DFT-r2SCAN gives Pd4SiGe3 (Pm) (at 5 GPa) a lattice constant a of 5.706 Å, a lattice constant b of 3.462 Å, a lattice constant c of 6.200 Å, a density of 9.106 g/cm³, a mean distance to the nearest neighbour of 2.465 Å and a shortest distance from Ge to its first shell of neighbours of 2.482 Å.